Calculated properties

Calculations on tetragonal BiGa$_2$LaO$_6$ (P4/mmm, #123) (at 6 GPa) with HSE06@PBE yield a calculated band-gap energy of 4.07 eV. Calculations on 2H-WSe2 (P63/mmc) (at 6 GPa) with GW (G₀W₀@LDA) (remark: doubtful) yield a calculated band-gap energy of 1.00 eV. In experiments on WSe2 (P63/mmc), the band gap is 1.2 eV (n-type). Calculations on hexagonal CeIr$_5$ (P6/mmm, #191) (at 10 GPa) with DFT (PBEsol) yield a calculated band-gap energy of 0.00 eV. Experimentally, CeIr5 (P6/mmm) at ambient pressure has a band gap of 0 eV (a metal, no gap). Calculations on Hf3ZrO8 (Pmmm) with DFT (PBEsol) yield a calculated band-gap energy of 3.43 eV.